Simulation summary

Formula  Symmetry  System  Method  Remark  Result
WGeSi  P4mm  -  r²SCAN  -  density of states within about 0.4 eV of the Fermi level 0.147 states/eV per atom
HfZrTi2Si8  Cm  +2.4% biaxial strain in the (001) plane  GGA-PBE  -  density of states within about 0.4 eV of the Fermi level 0.310 states/eV per atom; energy relative to the unstrained cell 16.37 meV/atom; mean in-plane stress, positive in tension 6.686 GPa
NbW3Se8  Imm2  -2% biaxial strain parallel to (010)  PBE+D3(BJ)  doubtful  density of states within about 0.4 eV of the Fermi level 0.285 states/eV per atom
Hf2Co12P7  P-6  FM state  LDA  -  density of states within about 0.4 eV of the Fermi level 0.786 states/eV per atom; spin polarisation near the Fermi level -12.26 %; largest spin moment on one atom 0.528 μB
HfZr2N3  C2/m  sheared by +6.75% between the [100] and [010] axes  AM05  -  density of states within about 0.4 eV of the Fermi level 0.307 states/eV per atom
Ru4PtCu4Al3  Cm  -2% biaxial strain in the (001) plane  GGA-PBE  -  density of states within about 0.4 eV of the Fermi level 0.799 states/eV per atom; spin polarisation near the Fermi level -2.49 %; largest spin moment on one atom 0.244 μB; energy relative to the unstrained cell 9.008 meV/atom; mean in-plane stress, positive in tension -5.569 GPa
TaSi5C5Sn  P3  -1.5% [11-20] uniaxial strain  GGA-PBE  -  density of states within about 0.4 eV of the Fermi level 0.240 states/eV per atom; energy relative to the unstrained cell 1.685 meV/atom; uniaxial stress, positive in tension -2.847 GPa
HfZrGe2  Pmmn  -  WC  -  density of states within about 0.4 eV of the Fermi level 0.412 states/eV per atom
Ti3CoNi4Si4  Pm  -  GGA-PBE  -  density of states within about 0.4 eV of the Fermi level 0.738 states/eV per atom
HfSn3Se8  Pm-3m  external pressure of 8 GPa  RPBE  -  density of states within about 0.4 eV of the Fermi level 0.641 states/eV per atom
Pt4B3  C2/c  fixed Co4B3 cell  GGA-PBEsol  -  density of states within about 0.4 eV of the Fermi level 0.234 states/eV per atom
Nb2Co2CuAg  Pmma  sheared by +3% between the [100] and [010] axes  GGA-PBEsol  -  density of states within about 0.4 eV of the Fermi level 1.298 states/eV per atom; spin polarisation near the Fermi level -2.54 %; largest spin moment on one atom 0.456 μB; energy relative to the unstrained cell 2.996 meV/atom; shear stress 2.341 GPa
WMoS3O  Imm2  -  GGA-PBEsol  doubtful: the cells may differ in a second way, such as a distortion that only some of them made, so their differences needn't come from the stated change  density of states within about 0.4 eV of the Fermi level 0.565 states/eV per atom; energy relative to the Amm2 order 50.33 meV/atom
PtSn3P2  P1  (001) plane strained biaxially by -2.4%, remaining dimensions unchanged  GGA-PBE  -  density of states within about 0.4 eV of the Fermi level 0.136 states/eV per atom
Al3B4N6P  Imm2  +2% biaxial strain parallel to (100)  GGA-PBE  -  density of states within about 0.4 eV of the Fermi level 0.080 states/eV per atom; energy relative to the unstrained cell 11.14 meV/atom; mean in-plane stress, positive in tension 10.16 GPa
Pt2TeSe3  P2/m  -  r²SCAN  doubtful  density of states within about 0.4 eV of the Fermi level 0.234 states/eV per atom